Within SevenNet-0 (machine-learned potential), Zr2TiN3 (P21/m) (-2% biaxial strain in the (010) plane) is found to have an E_strain of 11.90 meV per atom and an average in-plane normal stress (+ tensile, − compressive) of -8.487 GPa.
Pt3Zn3Sn2 (P-6m2) (+3% biaxial strain in the (0001) plane) was studied in DFT-PBEsol, where its E_strain equals 11.85 meV per atom and its average in-plane normal stress (+ tensile, − compressive) equals 3.043 GPa.
Within PET-OMat-S (machine-learned potential), Ga2Al2Sb3P (P3m1, No. 156) (-1.5% biaxial strain in the (0001) plane) is found to have an E_strain of 4.758 meV per atom and an average in-plane normal stress (+ tensile, − compressive) of -1.877 GPa.
zinc-blende AlSb (+2.4% biaxial strain in the (111) plane) was studied in PET-OMAD-S (machine-learned potential), where its E_strain equals 11.72 meV per atom and its average in-plane normal stress (+ tensile, − compressive) equals 2.620 GPa.